formula & system & functional & remark & result \\
\hline
F on O's site in amorphous Ga-Zn oxide (Ga:Zn = 1:2) & mean over sites, Fermi level at the conduction band minimum, against ½F2 and ½O2 & r2SCAN & a learned potential made the glass; not checked against measurements; some of its traps are shallow in r2SCAN, and may ionise in a larger cell & energy of formation for charge state -1 0.43 eV \\
Al vacancy in the near-interface region of Si₃N₄ on polar-face Al₀.₂₅Ga₀.₇₅N & 5.8 Å into the Al0.25Ga0.75N from interface 1, the metal face, (0001), of Al0.25Ga0.75N against Si3N4, at a site bonded to 4 N & HISS & one site in one model; not converged with the cell's size; the same calculation in HSE06 missed its lab check & U_eff (q = -2) 0.53 eV \\